First-principles data

Co8HfMg3 (space group #156) by AM05 => DOS near E_F (about ±0.4 eV) 1.158 states/eV per atom, near-E_F spin polarization -43.62 %, maximum spin magnetic moment on a single atom 1.240 μB
Al4GaSb5 (space group #119) by PET-MAD-S 1.6 (machine-learned potential) => E_f -0.26 eV atom⁻¹
Al3NiPdPtZr3 (space group #174) by r2SCAN (remark: doubtful: the cell and its end members may not have kept one structure) => ΔE_mix vs. P-62m Zr3Pt2NiAl3 and P-62m Zr3Pd2NiAl3 -1.154 meV atom⁻¹
AsCuNaRb (space group #40) by LDA => hole effective mass m_h* harmonically averaged over directions 0.895 mₑ